Compound; Space group; System; Theory; Remark; Room-temperature resistivity [μΩ-cm]; measured
LaYSeTe; R3m; -; DFT-r2SCAN; -; 49; -
Cu2NiPt; #123; -; DFT-PBEsol; -; 7; -
Pt2GeSi; #31; lattice fixed to that of Ni2GeSi; DFT-r2SCAN; -; 13; -
Zr2CO; R-3m; +1% uniaxial strain along [0001], other dimensions held; DFT-r2SCAN; -; 18; -
WVCN; #31; lattice fixed to that of NbWCN; DFT-PBEsol; doubtful; 29; -
SnNiBaGe2; #107; -; DFT-PBEsol; -; 17; -
Al5Cu2Ru3; #123; -; DFT-PBEsol; -; 12; -
RhIr2Al4; R-3m; on the lattice of RhCo2Al4; DFT-PBEsol; -; 10; -
NiZrSi; #74; -; DFT-PBEsol; -; 45; -
RhRu; #141; -; DFT-PBEsol; -; 9; -
Mo (molybdenum); #229; (111) biaxial strain, ε = -0.8%; DFT-PBEsol; -; 5; unstrained Mo (Im-3m): resistivity 5 μΩ cm (bulk)
Ti2CN; #59; -; DFT-r2SCAN; -; 14; -
α-ZrSi; Pnma; -; DFT-PBEsol; -; 19; resistivity 49.4 μΩ cm (B27)
CsCl-type GaRh; -; -; DFT-r2SCAN; -; 12; -
Cu2NiSr; #160; -; DFT-r2SCAN; -; 7; -
Cu3Ta; #187; -; DFT-r2SCAN; -; 25; -
Sr2PdGe; Amm2; on the lattice of Ba2PdGe; DFT-r2SCAN; -; 113; -
Zr2TiVN4; P3m1; -; DFT-r2SCAN; -; 94; -
TiTa2ZrSi2; #8; -; DFT-PBEsol; -; 29; -
Ca4SbAs; P4/mmm; -; DFT-r2SCAN; -; 31; -
InPt4Sr; #216; -; DFT-r2SCAN; -; 30; -
InZr4O2S; #187; -; DFT-PBEsol; doubtful; 179; -
AlGa2Sr4; #166; -; DFT-PBEsol; -; 117; -
MoP; P-6m2; +1% biaxial strain in the (0001) plane; DFT-PBEsol; -; 11; -